{"compound": "ZnBe3O4", "space_group": "I-42m", "method": "r2SCAN", "linear pressure coefficient of E_g [meV/GPa]": 31.3, "calculated volumetric deformation potential of the energy gap [eV]": -6.32, "calculated volume deformation potential of the minimum direct band gap [eV]": -6.32, "bulk modulus (K) [GPa]": 202}